## hexagonal Al3Er3Pd2Si in P-62m
DFT (PBE) results
density: 7.72 g/cm³
states at Fermi level: 0.36 per eV per atom